DFT results

Calculations on MnPdTeO6 [P-31c] with mBJ yield a calculated difference between the lowest direct gap and the fundamental band gap in mBJ of 0.04 eV. Calculations on RbCdGeAs2 [P-1] with mBJ yield a calculated difference between the lowest direct gap and the fundamental band gap in mBJ of 0.09 eV.